First-principles data

HSE06 hybrid DFT run on rhombohedral lanthanum aluminate, complex of nitrogen on the oxygen site and calcium on the lanthanum site, lowest-energy configuration for each charge state (remark: rough, as the host's stress is far from linear; it may have changed its form; not checked against measurements) finished: E_form(ε = +1%) − E_form(ε = 0), uniaxial σ ∥ [100], q = +2, EF = EV, lowest-energy orientation = -41 meV